First-principles data

Crystal  Space group  Functional  Result
Mn2Ni3As  R-3m  DFT (r2SCAN)  electrons per atom (filled shells, Mn 3d) 5.6; band centre from the Fermi level (filled shells, Mn 3d) -3.00 eV; electrons per atom (filled shells, Ni 3d) 8.9; band centre from the Fermi level (filled shells, Ni 3d) -2.22 eV; electrons per atom (filled shells, As 4s) 1.6; band centre from the Fermi level (filled shells, As 4s) -12.84 eV
Ga<sub>4</sub>PtRh<sub>2</sub>Ru  R-3m  DFT (r2SCAN)  electrons per atom (filled shells, Ru 4d) 7.6; band centre from the Fermi level (filled shells, Ru 4d) -2.76 eV; electrons per atom (filled shells, Rh 4d) 8.4; band centre from the Fermi level (filled shells, Rh 4d) -3.28 eV; electrons per atom (filled shells, Pt 5d) 9.0; band centre from the Fermi level (filled shells, Pt 5d) -4.57 eV